Calculations on GaSe:Cd (N_Cd = 10^16.9 cm⁻³, T_growth = 550 °C, anion share = 1) with our DFT code (r2SCAN) yield a log10 of the free hole concentration p in cm⁻³ of 16.67, a decimal logarithm of the solubility in atoms per cubic centimetre of 16.46 and a dopant chemical potential relative to saturation of 0.137 eV.
With VASP (PBEsol with hybrid band edges), we obtain for 4H-SiC, doped with 10^20.7 cm⁻³ Al, grown at 2200 °C with anion share 0.9 and 10^−4 bar of hydrogen, annealed at 1250 °C (remark: hydrogen from H2 or its compound with the anion, whichever gives it the lower chemical potential) a log10 of the free hole concentration p in cm⁻³ of 18.39, a thermal ionisation energy of the acceptor of 0.354 eV, a decimal logarithm of the solubility in atoms per cubic centimetre of 20.34 and a dopant chemical potential relative to saturation of 0.288 eV.
With our DFT code (r2SCAN), we obtain for 4H-SiC, doped with 10^20.1 cm⁻³ Al and 10^19.6 cm⁻³ Sn, grown at 2000 °C with anion share 0 a log10 of the free hole concentration p in cm⁻³ of 19.57, a thermal ionisation energy of the acceptor of 0.160 eV and a dopant chemical potential relative to saturation of 1.66 eV.
With VASP (PBEsol with hybrid band edges), we obtain for GaAs co-doped with 10^19.12 cm⁻³ Be and 10^20.3 cm⁻³ Sb and grown at 1000 °C with an anion share of 0.38 a log10 of the free hole concentration p in cm⁻³ of 19.12, a log10 of the compensating charge density in e/cm³ of 15.99, a decimal logarithm of the solubility in atoms per cubic centimetre of 20.21 and a dopant chemical potential relative to saturation of -0.314 eV.
With our DFT code (r2SCAN), we obtain for a crystal of BAs grown under hydrogen at 10^0 bar, anion share 1 and a temperature of 900 °C, with beryllium doping of 10^19.75 per cm³ a log10 of the free hole concentration p in cm⁻³ of 19.75 and a dopant chemical potential relative to saturation of 0.111 eV.
Calculations on GaSb grown in a hydrogen ambient (10^−1 bar, 550 °C, anion share 0.75) with Zn at a doping level of 10^19.56 cm⁻³ and given a post-growth anneal at 400 °C with HSE (33% exact exchange) defect energies in mass action yield a log10 of the free hole concentration p in cm⁻³ of 19.56, a log10 of the compensating charge density in e/cm³ of 15.01 and a dopant chemical potential relative to saturation of -0.426 eV.
With VASP (PBEsol), we obtain for CuGaO2 grown at 630 °C (anion share 0.6, Cu share 1) with Mg at a doping level of 10^20.3 cm⁻³ a log10 of the free hole concentration p in cm⁻³ of 19.42, a thermal ionisation energy of the acceptor of 0.452 eV and a log10 of the compensating charge density in e/cm³ of 14.53.
With VASP (PBEsol with hybrid band edges), we obtain for a sample of ZnTe with 10^20.65 Li and 10^20.6 Al dopant atoms per cubic centimeter that was grown at 1000 °C (anion share 1, hydrogen pressure 10^−1 bar) before annealing at 500 °C a log10 of the free hole concentration p in cm⁻³ of 18.29, a decimal logarithm of the solubility in atoms per cubic centimetre of 21.17 and a dopant chemical potential relative to saturation of -0.156 eV.
Calculations on WS2:Ta (N_Ta = 10^19 cm⁻³, T_growth = 900 °C, anion share = 0.4) with our DFT code (r2SCAN) yield a log10 of the free hole concentration p in cm⁻³ of 18.40 and a dopant chemical potential relative to saturation of -0.929 eV.
Calculations on SiGe alloy (Ge fraction: 35%, dopant: Ga, doping level: 10^19.4/cm³, growth temperature: 400 °C) with our DFT code (r2SCAN) yield a log10 of the free hole concentration p in cm⁻³ of 19.40, a thermal ionisation energy of the acceptor of 0.0288 eV and a dopant chemical potential relative to saturation of -0.0582 eV.
Calculations on germanium containing 10^20.33 boron atoms per cm³ and grown at 900 °C with VASP (PBEsol) yield a log10 of the free hole concentration p in cm⁻³ of 20.33, a thermal ionisation energy of the acceptor of 0.00685 eV and a dopant chemical potential relative to saturation of 0.290 eV.
With VASP (PBEsol with hybrid band edges), we obtain for SnO:K (N_K = 10^17.5 cm⁻³, T_growth = 400 °C, anion share = 1) a log10 of the free hole concentration p in cm⁻³ of 17.48 and a dopant chemical potential relative to saturation of 0.0459 eV.
Calculations on GaAs–GaP alloy (10% GaP) doped with Mg to 10^18.1 cm⁻³, grown at 1000 °C, anion share 0 and a hydrogen partial pressure of 10^−2 bar, with a post-growth anneal at 500 °C with VASP (PBEsol) yield a log10 of the free hole concentration p in cm⁻³ of 18.13 and a dopant chemical potential relative to saturation of -0.426 eV.
Calculations on WSe2:Nb (N_Nb = 10^19.6 cm⁻³, T_growth = 740 °C, anion share = 0.7) with VASP (PBEsol with hybrid band edges) yield a log10 of the free hole concentration p in cm⁻³ of 18.76, a thermal ionisation energy of the acceptor of 0.139 eV, a decimal logarithm of the solubility in atoms per cubic centimetre of 20.51 and a dopant chemical potential relative to saturation of -0.478 eV.
Calculations on CuAlO2–CuGaO2 alloy (50% CuGaO2) doped with Mg to 10^20.14 cm⁻³, grown at 950 °C, anion share 0.8, copper share 1 and a hydrogen partial pressure of 10^−2 bar, with a post-growth anneal at 600 °C with our DFT code (r2SCAN) (remark: hydrogen from H2 or its compound with the anion, whichever gives it the lower chemical potential) yield a log10 of the free hole concentration p in cm⁻³ of 19.41 and a log10 of the compensating charge density in e/cm³ of 14.07.
Calculations on SnS, doped with 10^18.15 cm⁻³ Tl, grown at 700 °C with anion share 1 and 10^−2.5 bar of hydrogen, annealed at 275 °C with VASP (PBEsol) (remark: hydrogen from H2 or its compound with the anion, whichever gives it the lower chemical potential) yield a log10 of the free hole concentration p in cm⁻³ of 20.14 and a log10 of the compensating charge density in e/cm³ of 14.42.
Calculations on ZnTe–CdTe alloy (10% CdTe) doped with Li to 10^17.3 cm⁻³ and grown at 800 °C at anion share 1 with VASP (PBEsol with hybrid band edges) yield a log10 of the free hole concentration p in cm⁻³ of 17.41, a log10 of the compensating charge density in e/cm³ of 15.63, a decimal logarithm of the solubility in atoms per cubic centimetre of 20.73 and a dopant chemical potential relative to saturation of -0.740 eV.
With our DFT code (r2SCAN), we obtain for GaSb–AlSb alloy (40% AlSb) doped with Ge to 10^19.35 cm⁻³, grown at 695 °C, anion share 0 and a hydrogen partial pressure of 10^−4 bar, with a post-growth anneal at 350 °C a log10 of the free hole concentration p in cm⁻³ of 19.35, a decimal logarithm of the solubility in atoms per cubic centimetre of 20.58 and a dopant chemical potential relative to saturation of -0.614 eV.
Calculations on Ge, doped with 10^19.9 cm⁻³ Ga, grown at 800 °C with VASP (PBEsol with hybrid band edges) yield a log10 of the free hole concentration p in cm⁻³ of 19.90, a log10 of the compensating charge density in e/cm³ of 12.46, a decimal logarithm of the solubility in atoms per cubic centimetre of 20.58 and a dopant chemical potential relative to saturation of -0.432 eV.
Calculations on MoS2:Nb (N_Nb = 10^19.3 cm⁻³, T_growth = 800 °C, anion share = 1) with VASP (PBEsol) yield a log10 of the free hole concentration p in cm⁻³ of 18.78, a decimal logarithm of the solubility in atoms per cubic centimetre of 20.70 and a dopant chemical potential relative to saturation of -0.749 eV.
With VASP (PBEsol with hybrid band edges), we obtain for silicon containing 10^18.5 boron atoms per cm³ and grown at 1200 °C a log10 of the free hole concentration p in cm⁻³ of 18.50, a thermal ionisation energy of the acceptor of 0.0274 eV and a dopant chemical potential relative to saturation of -0.595 eV.
With VASP (PBEsol), we obtain for GaAs with 50% GaSb, doped with 10^18.43 cm⁻³ Ge, grown at 500 °C with anion share 0.06 a log10 of the free hole concentration p in cm⁻³ of 18.61, a decimal logarithm of the solubility in atoms per cubic centimetre of 20.25 and a dopant chemical potential relative to saturation of -0.541 eV.
With VASP (PBEsol with hybrid band edges), we obtain for the 4H polytype of SiC containing 10^20.7 Al dopant atoms/cm³ after 2200 °C growth in a 10^−1 bar hydrogen ambient with anion share 1 followed by annealing at 1200 °C (remark: hydrogen from H2 or its compound with the anion, whichever gives it the lower chemical potential) a log10 of the free hole concentration p in cm⁻³ of 18.47, a decimal logarithm of the solubility in atoms per cubic centimetre of 20.36 and a dopant chemical potential relative to saturation of 0.278 eV.
With HSE06 defect energies with mass action, we obtain for MoS2–WS2 alloy (25% WS2) doped with Ta to 10^20.6 cm⁻³, grown at 1100 °C, anion share 0.6 and a hydrogen partial pressure of 10^−4 bar, with a post-growth anneal at 675 °C (remark: hydrogen from H2 or its compound with the anion, whichever gives it the lower chemical potential) a log10 of the free hole concentration p in cm⁻³ of 20.60, a decimal logarithm of the solubility in atoms per cubic centimetre of 20.77 and a dopant chemical potential relative to saturation of -0.128 eV.
Calculations on ZnTe co-doped with 10^17.5 cm⁻³ P and 10^17.5 cm⁻³ S and grown at 500 °C with an anion share of 0.5 with HSE (33% exact exchange) defect energies in mass action yield a log10 of the free hole concentration p in cm⁻³ of 17.42 and a dopant chemical potential relative to saturation of -0.0601 eV.
With HSE (25% exact exchange in Si, 33% in Ge) defect energies with mass action, we obtain for Si, doped with 10^19.75 cm⁻³ Ga and 10^16 cm⁻³ P, grown at 1200 °C with 10^−4 bar of hydrogen, annealed at 600 °C a log10 of the free hole concentration p in cm⁻³ of 19.75, a decimal logarithm of the solubility in atoms per cubic centimetre of 20.06 and a dopant chemical potential relative to saturation of -0.175 eV.
With VASP (PBEsol with hybrid band edges), we obtain for ZnTe–CdTe alloy (35% CdTe) doped with As to 10^17.8 cm⁻³ and grown at 800 °C at anion share 0.6 a log10 of the free hole concentration p in cm⁻³ of 17.64, a thermal ionisation energy of the acceptor of 0.0577 eV, a log10 of the compensating charge density in e/cm³ of 14.92 and a dopant chemical potential relative to saturation of -0.215 eV.
Calculations on MoTe2:Sb (N_Sb = 10^20.32 cm⁻³, T_growth = 800 °C, anion share = 0.05) with our DFT code (r2SCAN) yield a log10 of the free hole concentration p in cm⁻³ of 19.72, a thermal ionisation energy of the acceptor of 0.121 eV, a decimal logarithm of the solubility in atoms per cubic centimetre of 19.65 and a dopant chemical potential relative to saturation of 0.235 eV.
With HSE06 (33% exact exchange in cubic BN) defect energies in mass action, we obtain for 1600 °C-grown diamond (C) B-doped to 10^20.27 cm⁻³ a log10 of the free hole concentration p in cm⁻³ of 19.44, a decimal logarithm of the solubility in atoms per cubic centimetre of 19.65 and a dopant chemical potential relative to saturation of 0.481 eV.
Calculations on GaSb with 33% AlSb, doped with 10^19.9 cm⁻³ Zn, grown at 500 °C with anion share 0.55 with VASP (PBEsol) yield a log10 of the free hole concentration p in cm⁻³ of 19.90, a log10 of the compensating charge density in e/cm³ of 13.5, a decimal logarithm of the solubility in atoms per cubic centimetre of 20.47 and a dopant chemical potential relative to saturation of -0.275 eV.
With VASP (PBEsol with hybrid band edges), we obtain for Ge with 50% Si, doped with 10^17.1 cm⁻³ B, grown at 900 °C with 10^−4 bar of hydrogen a log10 of the free hole concentration p in cm⁻³ of 17.08, a thermal ionisation energy of the acceptor of 0.0172 eV and a dopant chemical potential relative to saturation of -0.638 eV.
With VASP (PBEsol with hybrid band edges), we obtain for the cubic phase of BN grown with anion share 1 at 1700 °C and containing beryllium impurities at 10^20 per cm³ a log10 of the free hole concentration p in cm⁻³ of 16.69, a log10 of the compensating charge density in e/cm³ of 19 and a dopant chemical potential relative to saturation of 0.952 eV.